{"compound": "As vacancy complexed with 2 H near the Al2O3/Ga-terminated GaAs(001) heterointerface", "system": "1.7 Å into the GaAs from interface 1, the upper cation-terminated (001) face of GaAs against Al2O3", "method": "DFT-HSE06", "remark": "one site in one model; the defect moves or rebonds away from this site; includes a wider rearrangement of the stack; not checked against measurements", "binding energy (positive if bound) relative to 2 separate atoms of interstitial H 8.1 Å into the GaAs (Fermi level at the CBM of GaAs) [eV]": 3.57}